Calculated properties

With DFT-r2SCAN, we obtain for Ba2Cr2OSe2F2 in I4/mmm (remark: not the ground state) a lowest zone-center optical phonon frequency (negative if imaginary) of 59.12 cm-1.
Calculations on HfLiNO in No. 59 with DFT-PBEsol yield a lowest zone-center optical phonon frequency (negative if imaginary) of 103.2 cm-1, an average ε∞ of 6.125 and a mean long-wavelength refractive index of 2.475.
Calculations on tetradymite-type Bi2Te2Se in No. 166 (+5.4% shear strain between [11-20] and [1-100]) with r2SCAN+D3(BJ) yield a lowest zone-center optical phonon frequency (negative if imaginary) of 34.50 cm-1.
Calculations on CsAg2ScP2O8 in P-3m1 with DFT-PBEsol yield a lowest zone-center optical phonon frequency (negative if imaginary) of -189.6 cm-1, an average ε∞ of 3.806, a mean long-wavelength refractive index of 1.951 and a refractive index difference ne − no of -0.034.
Calculations on SnGe4C in No. 119 (at 2 GPa) with DFT (LDA) yield a lowest zone-center optical phonon frequency (negative if imaginary) of 54.43 cm-1.
Calculations on Y5Ge2O12 in No. 12 with MACE-MPA-0 (machine-learned potential) yield a lowest zone-center optical phonon frequency (negative if imaginary) of 104.8 cm-1.
Calculations on Mn6N in No. 162 (+1.6% biaxial strain in the (0001) plane) with SevenNet-l3i5 (machine-learned potential) yield a lowest zone-center optical phonon frequency (negative if imaginary) of 91.47 cm-1.
With DFT-HSE06, we obtain for GaCuRhMg in No. 47 (remark: doubtful: it relaxed to a cell whose proportions differ from the given one's by over 8%) a lowest zone-center optical phonon frequency (negative if imaginary) of 68.62 cm-1.
With DFT-PBEsol, we obtain for SnCa2Ba3S6 in No. 5 (on the lattice of Ba3Pb2SnS6) a lowest zone-center optical phonon frequency (negative if imaginary) of 50.05 cm-1, an average ε∞ of 5.859 and a mean long-wavelength refractive index of 2.421.
Calculations on GaMnInF6 in No. 149 with DFT-r2SCAN yield a lowest zone-center optical phonon frequency (negative if imaginary) of 53.12 cm-1.
With DFT-HSE06, we obtain for Au5Os in No. 65 a lowest zone-center optical phonon frequency (negative if imaginary) of 66.02 cm-1.
With DFT-r2SCAN, we obtain for InCuZrHf in No. 139 (at 15 GPa) a lowest zone-center optical phonon frequency (negative if imaginary) of 98.95 cm-1.